DFT-r2SCAN predicts that tin impurity at the (10-13)[1-210] symmetric tilt boundary in hexagonal close-packed ruthenium (Γ = 1/0.67 atoms/nm²) (remark: this method missed its lab check) has a minimum segregation energy over all sites, relative to a substitutional site in bulk Ru (negative if bound) of -0.82 eV.